According to BLYP, Ag1 Cl1 S1 Sr1 [P4/nmm, #129] has a calculated smallest direct gap of 1.383 eV.